crystal  symmetry  method  isochoric specific heat at 298 K [J/(g K)]
Ba6Cl2HN3  P-3m1  r2SCAN+rVV10  0.293
PSbSr2Zn  Cmc2_1  r2SCAN+rVV10  0.303
C2H10CdCl4N2  P2_1/c  r2SCAN+rVV10  0.687
Ba3GaN3  P6_3/m  r2SCAN  0.294
ZnMnAl4Se8  C2  r2SCAN  0.370
Se2TbTl  R-3m  r2SCAN+rVV10  0.187
Al2SSe3Zn  P1  r2SCAN  0.403
Al3CrO6  Pc  r2SCAN+U  0.707
Al2N4Sr3  Pnna  r2SCAN  0.466
KDyS2  R-3m  r2SCAN+rVV10  0.351
AlFeO5Ti  Cmc2_1  r2SCAN+U  0.677
CaZnF4  I41/a  r2SCAN  0.712